Computed values

According to r2SCAN meta-GGA, Ba5Mg4Au4 (space group I4/m) has an E_form of -0.52 eV/atom.

According to r2SCAN+U, monoclinic Ce2Br3Cl2 (space group C2/m, monoclinic) has an E_form of -2.35 eV/atom.

According to r2SCAN meta-GGA, orthorhombic Mg2PtNpO8 (space group Cmmm, orthorhombic) has an E_form of -2.09 eV/atom.

According to r2SCAN+rVV10, Sr2NiSb2 (space group C2/m) has an E_form of -0.87 eV/atom.

At the r2SCAN meta-GGA level, tetragonal Ca2Ir3CuSn4 (space group P-4m2, tetragonal) shows an E_form of -0.43 eV/atom.

According to r2SCAN meta-GGA, tetragonal ScTi3Pd12 (space group P4/mmm, tetragonal) has an E_form of -0.72 eV/atom.

According to r2SCAN meta-GGA, orthorhombic PtSn2 (space group Pnnm, orthorhombic) has an E_form of -0.41 eV/atom.

At the r2SCAN+rVV10 level, cubic InSnBi2 (space group Fm-3m, cubic) shows an E_form of 0.14 eV/atom.

According to r2SCAN meta-GGA, MgAu5Ge (space group P4/mmm) has an E_form of -0.14 eV/atom.

According to r2SCAN meta-GGA, Cu2RhSe2S (space group C2/m) has an E_form of -0.29 eV/atom.

According to r2SCAN meta-GGA, orthorhombic Ca2CuAl2 (space group Immm, orthorhombic) has an E_form of -0.25 eV/atom.

According to r2SCAN+rVV10, Sn2SbSe6 (space group C2/m) has an E_form of -0.35 eV/atom.

At the r2SCAN meta-GGA level, cubic PuOs2 (space group Fd-3m, cubic) shows an E_form of -0.15 eV/atom.

At the r2SCAN meta-GGA level, Sr3In2Ge2 (space group Immm) shows an E_form of -0.64 eV/atom.

At the r2SCAN meta-GGA level, hexagonal Th6TcPb2 (space group P-62m, hexagonal) shows an E_form of -0.31 eV/atom.

According to r2SCAN meta-GGA, tetragonal Y5Al2Te (space group I4/mcm, tetragonal) has an E_form of -0.62 eV/atom.